DFT results

When SnTe (Fm-3m) is measured, the longitudinal speed of sound is 3250 m/s (ultrasonic pulse echo), the transverse speed of sound is 1838 m/s and the Debye temperature is 140 K (cubic). LDA gives rocksalt tin telluride a polycrystalline longitudinal sound velocity of 3.722 km/s, a polycrystalline transverse sound velocity of 2.214 km/s and a Θ$_D$ (elastic) of 233.5 K.
PET-OMat-S+D3(BJ) (machine-learned potential) gives Lu$_2$HgS$_4$ (Fd$\bar{3}$m, #227) a polycrystalline longitudinal sound velocity of 3.936 km/s, a polycrystalline transverse sound velocity of 1.933 km/s and a Θ$_D$ (elastic) of 224.3 K.
PET-OMAD-S (machine-learned potential) gives ordered Sc$_{0.25}$In$_{0.75}$N (Pm$\bar{3}$m, #221) a polycrystalline longitudinal sound velocity of 6.585 km/s, a polycrystalline transverse sound velocity of 3.784 km/s and a Θ$_D$ (elastic) of 542.5 K.
PET-OMAD-S (machine-learned potential) gives Ti$_3$InN$_4$ (Pm$\bar{3}$m, #221) a polycrystalline longitudinal sound velocity of 8.216 km/s, a polycrystalline transverse sound velocity of 4.624 km/s and a Θ$_D$ (elastic) of 706.4 K.